{"compound": "C4H8CuF2N2O2", "space_group": "P2_1/c, #14", "method": "r²SCAN+rVV10", "shear modulus G [GPa]": 10.3, "Young's modulus E [GPa]": 25.8, "Poisson's ratio ν": 0.26, "mass per unit volume [g/cc]": 2.13, "bulk modulus B [GPa]": 15.4, "universal anisotropy index (5G_V/G_R + K_V/K_R − 6)": 1.2}
{"compound": "La3AuZn2", "space_group": "P4/mmm, #123", "method": "r²SCAN", "remark": "metallic, and in good metals electrons carry most of the heat", "ratio of bulk to shear moduli (K/G)": 2.14, "longitudinal sound velocity [km/s]": 3.43, "speed of sound (transverse waves) [km/s]": 1.84, "average sound velocity [km/s]": 2.05, "Debye characteristic temperature [K]": 205, "κ_min [W/m-K]": 0.44}
{"compound": "Mg2Pt5Au", "space_group": "Pbam", "method": "r²SCAN", "imaginary part of the interband dielectric function at 0.5 eV": 90, "imaginary part of the interband dielectric function at 0.75 eV": 44, "imaginary part of the interband dielectric function at 1 eV": 30, "imaginary part of the interband dielectric function at 1.25 eV": 27, "imaginary part of the interband dielectric function at 1.5 eV": 26, "imaginary part of the interband dielectric function at 2 eV": 31}
{"compound": "Y7Rh20B14", "space_group": "Fmmm, #69", "method": "r²SCAN", "Drude plasma frequency [eV]": 2.58, "root-mean-square Fermi velocity [×10⁵ m/s]": 3.06, "ρ·λ [×10⁻¹⁶ Ω m²]": 24.3, "lowest plasma frequency ω_p [eV]": 2.46, "largest principal plasma frequency [eV]": 2.77, "electrical resistivity times electron mean free path (ρ·λ) for transport along the best axis [×10⁻¹⁶ Ω m²]": 22.4}
{"compound": "Ba2SbTeSe5", "space_group": "Cmc2_1, #36", "method": "r²SCAN+rVV10", "tellurium 5s band centre (filled states only, Fermi level at zero) [eV]": -11.63, "number of 5p electrons per tellurium atom in filled states": 3.7, "tellurium 5p band centre (filled states only, Fermi level at zero) [eV]": -3.69, "number of 4p electrons per selenium atom in filled states": 4.8, "selenium 4p band centre (filled states only, Fermi level at zero) [eV]": -2.66}
{"compound": "Ca2MgZn7", "space_group": "P-4m2", "method": "r²SCAN", "nearest-neighbour spacing d(Zn–Zn) [Å]": 2.47, "minimum Mg–Zn interatomic distance [Å]": 2.68, "minimum Ca–Zn interatomic distance [Å]": 3.18}
{"compound": "Sc5TiCu4", "space_group": "P4/mmm, #123", "method": "r²SCAN", "bulk modulus B_0 [GPa]": 87}
{"compound": "NpSnF6", "space_group": "Fm-3m, #225", "method": "r²SCAN shifted to the HSE06 gap", "long-wavelength refractive index": 1.55, "ε_∞": 2.39, "index of refraction at 589 nm": 1.58, "Abbe number": 22, "optical absorption edge at 1 μm⁻¹ (direct transitions only) [eV]": 4.45, "theoretical absorption threshold measured from the band-gap energy [eV]": 0.70}
{"compound": "RuIrF6", "space_group": "P312, #149", "method": "r²SCAN", "highest spin moment in any atom-centred sphere [μ_B]": 0.62}
{"compound": "BaPdAuBi2", "space_group": "P2_1/m, #11", "method": "r²SCAN+rVV10", "Drude plasma frequency [eV]": 3.51, "root-mean-square Fermi velocity [×10⁵ m/s]": 5.83, "ρ·λ [×10⁻¹⁶ Ω m²]": 24.9, "lowest plasma frequency ω_p [eV]": 2.80, "largest principal plasma frequency [eV]": 4.06, "electrical resistivity times electron mean free path (ρ·λ) for transport along the best axis [×10⁻¹⁶ Ω m²]": 19.2}
{"compound": "YScZn4", "space_group": "Immm, #71", "method": "r²SCAN", "CIE L*": 75, "color coordinate a*": 6, "CIE b*": 14, "CIELAB chroma C*": 15}
{"compound": "indium arsenate", "space_group": "Cmcm, #63", "method": "r²SCAN+SOC", "spin splitting of the valence band [meV]": 0.00, "spin-splitting parameter α of the valence band [eV Å]": 0.00, "spin-splitting energy ΔE (CB) [meV]": 0.00, "conduction-band spin-splitting constant α [eV Å]": 0.00}
{"compound": "Cs2PdCl6", "space_group": "Fm-3m", "method": "HSE06", "theoretical smallest direct band-gap energy E_g,dir [eV]": 2.50, "theoretical electronic band gap E_g with SOC included [eV]": 2.46}
{"compound": "Rb3Ce2NpS6", "space_group": "C2/m, #12", "method": "r²SCAN+rVV10", "average Bader charge of Rb [e]": 0.80, "average Bader charge of Ce [e]": 1.87, "average Bader charge of Np [e]": 1.91, "average Bader charge of S [e]": -1.34}
{"compound": "strontium hexafluorogermanate", "space_group": "Fm-3m, #225", "method": "r²SCAN", "energy separation ΔE to the next valence band [eV]": 0.00}
{"compound": "NiIrZn", "space_group": "I4mm, #107", "method": "r²SCAN", "minimum Ni–Ir interatomic distance [Å]": 2.54, "minimum Ni–Zn interatomic distance [Å]": 2.56}